First-principles data

compound	symmetry	functional	result
Ga$_3$Ir$_2$RhTi$_3$	P$\bar{6}$2m	r2SCAN meta-GGA	interband ε$_2$ at 0.5 eV 12; interband ε$_2$ at 0.75 eV 18; interband ε$_2$ at 1 eV 19; interband ε$_2$ at 1.25 eV 25; interband ε$_2$ at 1.5 eV 25; interband ε$_2$ at 2 eV 33
As$_4$HfNiPd$_3$Zr$_2$	Pm	HSE06 hybrid DFT	computed E$_g$ (with SOC) 0.00 eV
Cs$_4$La$_3$S$_8$Y	R$\bar{3}$m	r2SCAN+rVV10 shifted to the HSE06 gap	long-wavelength index of refraction 2.15; clamped-ion dielectric permittivity ε(∞) 4.61; index of refraction at 589 nm 2.25; Δn(λ → ∞) 0.071; optical birefringence at 589 nm 0.089; V-number 15
AmMnO$_6$RaSr	F$\bar{4}$3m	r2SCAN+U	minimum Mn–O interatomic distance 1.93 Å; minimum Am–O interatomic distance 2.19 Å; minimum Ra–O interatomic distance 2.92 Å; minimum Sr–O interatomic distance 2.92 Å
ZrTi2Co3	P4/mmm	r2SCAN meta-GGA	plasma frequency 4.04 eV; Fermi velocity v$_F$ (rms) 4.07 ×10⁵ m/s; ρλ 13.1 ×10⁻¹⁶ Ω m²; smallest intraband plasma frequency 3.12 eV; ω$_p$,max 4.42 eV; electrical resistivity times electron mean free path (ρ·λ) for transport along the best axis 11.1 ×10⁻¹⁶ Ω m²
SrNiRuO6	C2	r2SCAN+U	bulk-to-shear modulus ratio 2.72; longitudinal wave velocity 5.71 km/s; shear-wave speed c$_s$ 2.83 km/s; Debye velocity 3.18 km/s; θ$_D$ 404 K; κ$_{ph}$,min 1.1 W/(m·K)
Ga$_3$Mg$_4$Ni$_2$	C2/m	r2SCAN meta-GGA	width of the hyperbolic region 0.00 eV; ⟨ε$_2$^inter⟩ (800–2500 nm) 40
NSb$_2$Sr$_6$	P2$_1$/c	r2SCAN+rVV10	average net Bader charge per Sr atom 1.22 e; average net Bader charge per Sb atom -2.25 e; average net Bader charge per N atom -2.00 e